First-principles data

## Ru (0001), bare, reaction [CH3O3S]* + Ru(tmm)(CO)3 → [CH3O3S]Ru(tmm)(CO)2* + CO (Ru(tmm)(CO)3 = tricarbonyl(trimethylenemethane)ruthenium) at a full inhibitor layer of methanesulfonic acid (bound by MeSO3H → CH3SO3* + ½ H2; 5.7 per nm²), less one molecule per cell,, supercell area of 1.57 nm²
r²SCAN+rVV10 results
remark: not checked against measurements
transition-state energy (relative to the separated reactants): 0.90 eV
activation barrier (from the adsorbed state): 1.56 eV
reaction energy (from the separated reactants to the adsorbed products): 0.34 eV
reaction energy (from the separated reactants to the separated products): 0.74 eV

## a-Si3N4 with 4.3 NH2/nm² and 4.3 NH/nm², reaction N-H* + MoCl5 → N-MoCl4* + HCl at a full inhibitor layer of benzotriazole (bound by benzotriazole + NH2* → C6H4N3* + NH3; 3.4 per nm²), less one molecule per cell,, supercell area of 1.16 nm²
rev-vdW-DF2//r²SCAN+rVV10 results
remark: not checked against measurements; from a constrained structure, not a true saddle; its edge-sharing tetrahedra may be unusually reactive; one patch of a glass that a learned potential made; the products lie above the transition state; the slab has a lower form
transition-state energy (relative to the separated reactants): -0.61 eV
shift of the transition-state energy by the inhibitor (inhibited less uninhibited surface, each at its best site): 0.23 eV